reaction Al(CH3)2F* → Al(CH3)F* + CH3* on Al-terminated D0₂₃-ZrAl3(110)
functional: harmonic transition-state theory on RPBE//rev-vdW-DF2
log₁₀ of the forward rate constant kf (s⁻¹) at 200 °C: 12.8
log₁₀ of the forward rate constant kf (s⁻¹) at 300 °C: 12.8
log₁₀ of the forward rate constant kf (s⁻¹) at 400 °C: 12.8
lg(k_rev/s⁻¹) at 300 °C, site-normalised, unit coverages: 10.1
log10 of the reactive sticking coefficient at 300 °C: -0.1

reaction Ti(CH3CH(CH3)O)4* + H* → Ti(CH3CH(CH3)O)3* + CH3CH(CH3)OH* on Si/Ti-terminated Ti5Si3(0001)
functional: harmonic transition-state theory on rev-vdW-DF2
remark: this method missed its lab check on barriers; the program warned about an electronic state; the saddle is only one stage's, and another may be higher; a much lower path may exist; DFT didn't follow the whole path
log10 of the forward rate constant in site⁻¹ s⁻¹ at 200 °C and unit coverages: -15.5
log10 of the forward rate constant in site⁻¹ s⁻¹ at 300 °C and unit coverages: -10.5
log10 of the forward rate constant in site⁻¹ s⁻¹ at 400 °C and unit coverages: -7.0
lg(k_rev/s⁻¹) at 300 °C, site-normalised, unit coverages: -0.1

reaction Ir(hfac)(CO)2* → Ir(CO)2* + hfac* on Ir(111) precovered with 4.3 C2H5 per nm², 1.61 nm² cell, hfac: hexafluoroacetylacetonate
functional: harmonic transition-state theory on optB88-vdW//rev-vdW-DF2
remark: the same calculation in rev-vdW-DF2 missed its lab check on clean surfaces' barriers; the barrier may be too high, as the path starts above the reactants' lowest state; may be too fast, as any rise to the separated fragments isn't counted
log₁₀ of the forward rate constant kf (s⁻¹) at 200 °C: -9.9
log₁₀ of the forward rate constant kf (s⁻¹) at 300 °C: -6.0
log₁₀ of the forward rate constant kf (s⁻¹) at 400 °C: -3.3

surface reaction Si2H6(ads) → 2 SiH3(ads) on Mo(110) with 2.3 preadsorbed Cp ligands per nm², 1.75 nm² cell
functional: harmonic transition-state theory on rev-vdW-DF2
remark: this method missed its lab check on clean surfaces' barriers; an adsorbed state may be short-lived; it may split as it lands; the path may rise further; only an estimate, as no saddle converged
log₁₀ of the forward rate constant kf (s⁻¹) at 200 °C: 12.5
log₁₀ of the forward rate constant kf (s⁻¹) at 300 °C: 12.4
log₁₀ of the forward rate constant kf (s⁻¹) at 400 °C: 12.3

dissociation of adsorbed N2H4 to adsorbed NH2NH and H on Rh(211) with 1.7 preadsorbed acetylacetonate ligands per nm², 1.78 nm² cell, acac: acetylacetonate
functional: harmonic transition-state theory on optB88-vdW//rev-vdW-DF2
remark: the same calculation in rev-vdW-DF2 missed its lab check on clean surfaces' barriers
log₁₀ of the forward rate constant kf (s⁻¹) at 200 °C: 6.5
log₁₀ of the forward rate constant kf (s⁻¹) at 300 °C: 7.7
log₁₀ of the forward rate constant kf (s⁻¹) at 400 °C: 8.6
lg(k_rev/s⁻¹) at 300 °C, site-normalised, unit coverages: 5.5

reaction Pt(CH2CHCH2)2* → Pt(CH2CHCH2)* + CH2CHCH2* on Si-terminated PtSi(011) (axes b < a < c) precovered with 17.7 Pt per nm², 1.58 nm² cell
functional: harmonic transition-state theory on rev-vdW-DF2
remark: this method missed its lab check on clean surfaces' barriers; the surface itself rearranges; may be too fast, as any rise to the separated fragments isn't counted
log₁₀ of the forward rate constant kf (s⁻¹) at 200 °C: 9.7
log₁₀ of the forward rate constant kf (s⁻¹) at 300 °C: 10.2
log₁₀ of the forward rate constant kf (s⁻¹) at 400 °C: 10.6
log10 of the reactive sticking coefficient at 300 °C: 0.0

the reaction HCOOH* → HCOO* + H* on Ru(10-15) precovered with 1.2 chd per nm², 1.69 nm² cell, chd: 1,3-cyclohexadiene
functional: harmonic transition-state theory on optB88-vdW//rev-vdW-DF2
remark: the same calculation in rev-vdW-DF2 missed its lab check on clean surfaces' barriers
log₁₀ of the forward rate constant kf (s⁻¹) at 200 °C: 11.9
log₁₀ of the forward rate constant kf (s⁻¹) at 300 °C: 12.3
log₁₀ of the forward rate constant kf (s⁻¹) at 400 °C: 12.5
lg(k_rev/s⁻¹) at 300 °C, site-normalised, unit coverages: 0.1

CH3CH(CH3)NCCH3* dissociation to CH3CH(CH2)NCCH3* + H* on the CoSi2(110) surface exposing both Co and Si
functional: harmonic transition-state theory on optB88-vdW//rev-vdW-DF2
remark: the same calculation in rev-vdW-DF2 missed its lab check on barriers
log₁₀ of the forward rate constant kf (s⁻¹) at 200 °C: 3.7
log₁₀ of the forward rate constant kf (s⁻¹) at 300 °C: 5.3
log₁₀ of the forward rate constant kf (s⁻¹) at 400 °C: 6.4
lg(k_rev/s⁻¹) at 300 °C, site-normalised, unit coverages: 8.0

CH3OH* dissociation to CH2OH* + H* on the RuAl(110) surface exposing both Al and Ru
functional: harmonic transition-state theory on optB88-vdW//rev-vdW-DF2
remark: the same calculation in rev-vdW-DF2 missed its lab check on barriers
log₁₀ of the forward rate constant kf (s⁻¹) at 200 °C: 5.5
log₁₀ of the forward rate constant kf (s⁻¹) at 300 °C: 6.6
log₁₀ of the forward rate constant kf (s⁻¹) at 400 °C: 7.4
lg(k_rev/s⁻¹) at 300 °C, site-normalised, unit coverages: 5.5
log10 of the reactive sticking coefficient at 300 °C: -3.6

reaction iPr-amd* → CH3CH(CH3)NC(CH3)NC(CH3)CH3* + H* on Al/Cu-terminated θ-CuAl2(101), iPr-amd: N,N'-diisopropylacetamidinate
functional: harmonic transition-state theory on rev-vdW-DF2
remark: this method missed its lab check on barriers; the barrier may be too low, as DFT didn't follow the whole path
log₁₀ of the forward rate constant kf (s⁻¹) at 200 °C: -0.4
log₁₀ of the forward rate constant kf (s⁻¹) at 300 °C: 1.8
log₁₀ of the forward rate constant kf (s⁻¹) at 400 °C: 3.5
lg(k_rev/s⁻¹) at 300 °C, site-normalised, unit coverages: 4.1

reaction Ni(tmeda)Cl2* → NiCl2* + tmeda* on Al/Ni-terminated NiAl(110) precovered with 21.9 Ni per nm², 1.64 nm² cell, tmeda: tetramethylethylenediamine
functional: harmonic transition-state theory on r2SCAN+rVV10//rev-vdW-DF2
remark: the same calculation in rev-vdW-DF2 missed its lab check on clean surfaces' barriers; may include the slab's own magnetism; the program warned about an electronic state; an adsorbed state may be short-lived; the path may rise further; only an estimate, as no saddle converged; may be too fast, as any rise to the separated fragments isn't counted; may be bound too weakly, as this method favours another spin
log₁₀ of the forward rate constant kf (s⁻¹) at 200 °C: 13.0
log₁₀ of the forward rate constant kf (s⁻¹) at 300 °C: 13.1
log₁₀ of the forward rate constant kf (s⁻¹) at 400 °C: 13.1

the reaction Al(CH3CH(CH2)CH3)Cl* → Al(CH3CH(CH2)CH3)* + Cl* on Al-terminated Ni2Al3(10-11)
functional: harmonic transition-state theory on rev-vdW-DF2
remark: this method missed its lab check on barriers
log₁₀ of the forward rate constant kf (s⁻¹) at 200 °C: 12.0
log₁₀ of the forward rate constant kf (s⁻¹) at 300 °C: 12.1
log₁₀ of the forward rate constant kf (s⁻¹) at 400 °C: 12.2
lg(k_rev/s⁻¹) at 300 °C, site-normalised, unit coverages: 8.2